According to r²SCAN molecular dynamics, the recoil ejection of SiF from the surface of β-Si3N4(0001) with 6.0 F and 6.0 NH per nm² (SiF with 3 Si-N bonds to the surface given 21.86 eV of translational energy straight out along the normal, its Si starting 1.28 Å under the highest atom, single run in a 1.50 nm² cell at 0 K) has a normal kinetic energy of SiF at 76.17 fs of 0.36 eV and a normal kinetic energy of SiF at 119.61 fs of 0.24 eV.

At the r²SCAN molecular dynamics level, the recoil ejection of SiF from the surface of pristine Si(100) in the p(2×2) buckled-dimer reconstruction after an uptake of 0.8 HF nm⁻² (8.317 eV center-of-mass recoil of SiF along the outward normal, with its Si atom 1.49 Å below the highest atom and 3 Si-Si bonds to the substrate, cell area 1.18 nm², T = 0 K, one trajectory) shows a normal kinetic energy of SiF at 103.3 fs of 0.97 eV, a normal kinetic energy of SiF at 130.3 fs of 0.71 eV and a normal kinetic energy of SiF at 161.8 fs of 0.55 eV.